Calculated properties

cubic ordered AlSb0.125As0.875 (F-43m), Ag incorporated on the Al sublattice (AgAl), ordered alloy, 16e Wyckoff site, 4-fold As coordination, average bond length 2.48 Å by DD-RSH-CAM -> distance between Ag and its nearest neighbor As in the 0 charge state 2.56 angstrom, off-center distance of the Ag dopant, charge state 0 0.03 angstrom, distance between Ag and its nearest neighbor As in the -1 charge state 2.57 angstrom, off-center distance of the Ag dopant, charge state -1 0.02 angstrom, distance between Ag and its nearest neighbor As in the -2 charge state 2.56 angstrom, off-center distance of the Ag dopant, charge state -2 0.04 angstrom